Computed values

[r2SCAN meta-GGA] GaLaLi2O4 [#121] (remark: without LO-TO splitting): highest zone-center phonon frequency = 628 cm⁻¹
[WC] zinc-blende Si0.5Ge0.5: formation energy = 0.0 eV per atom